{"compound": "α-cristobalite SiO2(101) at a hydroxyl coverage of 4.9 nm⁻² (one OH per silanol Si)", "system": "reaction O-SiH(NMe2)2* + H2O → O-Si(NMe2)2(OH)* + H2 (co-reactant's ligand exchange; following O-H* + SiH(NMe2)3 → O-SiH(NMe2)2* + HNMe2; the grafted Si is bonded to one O of the surface), 1.63 nm² cell", "method": "transition-state theory on r2SCAN+rVV10", "remark": "this method missed its lab check on barriers; a higher saddle may lie on the way", "log10 of the barrier-crossing rate in s⁻¹ per vacant site from the gas phase at 100 °C and 1 Torr": -10.0, "log10 of the barrier-crossing rate in s⁻¹ per vacant site from the gas phase at 200 °C and 1 Torr": -7.6, "log10 of the barrier-crossing rate in s⁻¹ per vacant site from the gas phase at 300 °C and 1 Torr": -6.1, "log10 of the barrier-crossing rate in s⁻¹ per vacant site from the gas phase at 400 °C and 1 Torr": -5.0, "log10 surface reaction rate constant (s⁻¹, from the adsorbed state, 100 °C)": -7.8, "log10 surface reaction rate constant (s⁻¹, from the adsorbed state, 200 °C)": -3.6}